Calculations on an O atom (bonded to 1 In and 2 Ga; 3.70 Å from the defect) at an O vacancy (charge +2; the missing O was bonded to 2 In and 1 Zn; nearest metals In at 2.0 Å, In at 2.1 Å, Zn at 2.3 Å, Ga at 3.1 Å and Zn at 3.2 Å) in reduced-density amorphous InGaZnO4 (ρ = 5.24 g cm⁻³) with LAK on r2SCAN geometries (remark: such values missed their lab check; a learned potential made the glass; includes a lasting rearrangement of the glass) yield a ¹⁷O NMR quadrupolar coupling parameter C_Q of 3.18 MHz.